Simulation summary

crystal; space group; theory; theoretical band gap [eV]
Pd3NiY4; Pmm2; r²SCAN; 0.0
C7H19Cl2CuN3; P-1; HSE; 3.4